PbMnF6 (space group R-3, rhombohedral) by DFT (PBEsol) (remark: without LO-TO splitting) -> highest zone-center phonon 587 cm⁻¹
NbCu5 (space group F-43m, cubic) by r2SCAN+SOC -> calculated band gap 0.00 eV